First-principles data

When Cl substituting for Te (site 2 of 7) in W4STe7 (Cm) (1 in 14) is calculated with r2SCAN+rVV10, the a-axis length is 28.90 Å, the cell length b is 3.460 Å, the unit-cell parameter c is 6.025 Å, the ⟨d⟩ from the doped site to its 3 NNs is 2.519 Å and the relative change in volume per atom is -1.055 %. We ran LDA on substitutional tellurium on the antimony site (site 1 of 2) in Ga₇As₅Sb₂ (Cm) (1 in 6) (remark: doubtful: it includes the strain energy of another functional's geometry) and found that its substitution energy is 0.18 eV. When a (100)-oriented surface of PtSiS (Pca2₁) (8.6 Å film) is calculated with WC, the electron affinity is 4.81 eV. When In₅SnSb₃Te (P1) is calculated with r2SCAN, the a-axis length is 6.593 Å, the cell length b is 8.067 Å, the unit-cell parameter c is 8.076 Å, the density ρ is 5.499 g/cm³, the average nearest-neighbor distance ⟨dNN⟩ is 2.822 Å and the Sb–neighbour distance averaged over the 4 closest atoms is 2.844 Å. We ran r2SCAN on a (110)-oriented surface of CaSc₄Zn₅ (P4/mmm) (7.1 Å film) and found that its WF is 3.76 eV. When a two-dimensional crystal of SnPt₃S₂Se₆ (Pm) (2 layers) is calculated with LDA (remark: doubtful), the IP is 5.82 eV. We ran PBEsol on Cu substituting for Ni in Ti4Ni2O (Fd-3m) (1 in 8) and found that its density of states within about 0.4 eV of the Fermi energy is 1.067 states/eV per atom, its spin polarization ratio near the Fermi energy is 2.09 %, its net spin magnetization integrated over the cell is 2.181 μB and its max. atomic spin moment ms is 0.140 μB. When substitutional arsenic on the gallium site in spinel ZnGa₂O₄ (Fd-3m) (1 in 8) is calculated with r2SCAN+D3(BJ), the substitution energy is 4.23 eV. When a (100)-oriented surface of BaAg₂Al₂ (P4/nmm) (9.2 Å film) is calculated with HSE06, the calculated electronic band gap is 0.00 eV. When a (10-10)-oriented surface of Nb₂Co₃Al (P6₃/mmc) (8.4 Å film) is calculated with r2SCAN, the WF is 4.28 eV. When Hf₂Nb₃TiC₆ (C2/m) is calculated with rev-vdW-DF2, the density of states within about 0.4 eV of the Fermi energy is 0.311 states/eV per atom. When a (010)-oriented surface of RbCl₂F (Cm) (6.9 Å film) is calculated with r2SCAN, the electron affinity is 3.46 eV.